HfMoN2 in P-3m1, -2% biaxial strain in the (11-20) plane by DFT-PBE => strain normal to the (11-20) plane 1.522 %
indium nitride, -2.4% (11-20) biaxial strain by DFT-PBEsol => strain normal to the (11-20) plane 2.377 %
Cd1 Ce2 Hg1 O6 in R32, +1.2% (11-20) biaxial strain by DFT-PBEsol => strain normal to the (11-20) plane -1.341 %
Hg1 Mg3 S2 Se2 in P3m1, -2% (11-20) biaxial strain by DFT (r2SCAN) => strain normal to the (11-20) plane 2.245 %
C2 Si1 Ti1 in P3m1, -0.8% (11-20) biaxial strain by DFT-PBEsol => strain normal to the (11-20) plane 0.653 %
Rb5CuSe3 in P-62m, +2% biaxial strain in the (11-20) plane by DFT-PBE => strain normal to the (11-20) plane -1.633 %
Al1 Ga1 O3 in R3c, +2% (11-20) biaxial strain by DFT-PBEsol => strain normal to the (11-20) plane -1.349 %
Ge1 Si1 Ti2 in P-6m2, +1% (11-20) biaxial strain by DFT-PBEsol => strain normal to the (11-20) plane -1.704 %
Ga2Al2Sb3As in R3m, -0.5% biaxial strain in the (11-20) plane by DFT-PBE => strain normal to the (11-20) plane 0.297 %
2H delafossite copper gallium oxide, +1% (11-20) biaxial strain by DFT (LDA) => strain normal to the (11-20) plane -0.791 %
Co3 Fe2 Ni1 in P3m1, +3% (11-20) biaxial strain by DFT-PBE => strain normal to the (11-20) plane -2.156 %
hexagonal Mg2Ni in P6222, -0.5% biaxial strain in the (11-20) plane by DFT-PBEsol => strain normal to the (11-20) plane 0.325 %
Hf1 N2 Ti1 in P-6m2, -3% (11-20) biaxial strain by DFT-PBEsol => strain normal to the (11-20) plane 1.739 %
Sn5GeSi4 in R3m, +1% biaxial strain in the (11-20) plane by DFT-PBEsol => strain normal to the (11-20) plane -0.876 %
C1 N1 Nb1 Ta1 in P-6, +0.75% (11-20) biaxial strain by DFT-PBE => strain normal to the (11-20) plane -0.591 %
Al4 Ga1 In1 N6 in P3m1, +1.6% (11-20) biaxial strain by DFT-PBEsol => strain normal to the (11-20) plane -0.992 %
C4 Ge1 Si4 Sn1 in P3m1, +0.8% (11-20) biaxial strain by DFT-PBE => strain normal to the (11-20) plane -0.388 %
Co2 Si6 Zr1 in P-3m1, +1% (11-20) biaxial strain by DFT-PBE => strain normal to the (11-20) plane -0.869 %
Co1 Rh1 in P-6m2, +1.5% (11-20) biaxial strain by DFT-PBEsol => strain normal to the (11-20) plane -0.927 %
Co1 Cu1 Sn2 in P-3m1, -0.5% (11-20) biaxial strain by DFT (r2SCAN) => strain normal to the (11-20) plane 0.568 %
CoCuAl3 in P3m1, -2% biaxial strain in the (11-20) plane by DFT-PBEsol => strain normal to the (11-20) plane 1.167 %
trigonal selenium, +2% (11-20) biaxial strain by PBE+D3(BJ) => strain normal to the (11-20) plane -1.839 %
TaN in P63/mmc, -1% biaxial strain in the (11-20) plane by DFT (r2SCAN) => strain normal to the (11-20) plane 0.655 %
Co7 Mo3 Ti3 in R3m, -1.5% (11-20) biaxial strain by DFT (r2SCAN) => strain normal to the (11-20) plane 1.109 %
Na3As-type sodium antimonide, +2.4% (11-20) biaxial strain by DFT-PBEsol => strain normal to the (11-20) plane -1.162 %
WReS2Se2 in P-6m2, -0.8% biaxial strain in the (11-20) plane by PBE+D3(BJ) => strain normal to the (11-20) plane 0.186 %
β-sodium disulfide in P6₃/mmc, +3% (11-20) biaxial strain by DFT-PBEsol => strain normal to the (11-20) plane -1.866 %
layered lithium niobite, +1% (11-20) biaxial strain by DFT-PBEsol => strain normal to the (11-20) plane -0.363 %
4H-silicon carbide, +1% (11-20) biaxial strain by DFT-PBEsol => strain normal to the (11-20) plane -0.320 %
Li2 O6 Sb1 Ta1 in R3, +1.2% (11-20) biaxial strain by DFT-PBEsol => strain normal to the (11-20) plane -0.678 %
Cd3ZnS2Se2 in R3m, -3% biaxial strain in the (11-20) plane by DFT-PBEsol => strain normal to the (11-20) plane 3.335 %
delafossite CuInO2 in R-3m, +0.75% biaxial strain in the (11-20) plane by DFT-PBEsol => strain normal to the (11-20) plane -0.765 %